First-principles data

| crystal | case | method | remark | quadrupole coupling C_Q of ¹⁷O [MHz] | field-gradient asymmetry η |
|---|---|---|---|---|---|
| non-crystalline InGaZnO4 formed by cooling at 3 kelvin per picosecond | O atom (of a hydroxyl; neighbours Ga at 2.03 Å (which has 5 O), In at 2.26 Å (6 O), Zn at 2.38 Å (5 O); H at 0.968 Å; 0.97 Å from the defect) at interstitial H (charge +1; as a hydroxyl; nearest metals Ga at 2.5 Å, Zn at 2.7 Å, Zn at 2.7 Å, In at 2.8 Å and Zn at 2.8 Å) | DFT-r2SCAN | such values missed their lab check; a learned potential made the glass | -7.16 | 0.18 |
| amorphous In-Ga-Zn oxide (In:Ga:Zn = 2:1:2) | O atom (of a hydroxyl; neighbours Zn at 1.92 Å (which has 4 O), In at 2.18 Å (5 O); H at 0.990 Å; 0.99 Å from the defect) at interstitial H (charge +1; as a hydroxyl; nearest metals Zn at 2.4 Å, In at 2.5 Å, Ga at 2.5 Å, Ga at 2.5 Å and Zn at 2.6 Å) | LAK on r²SCAN geometries | such values missed their lab check; a learned potential made the glass | -5.42 | 0.23 |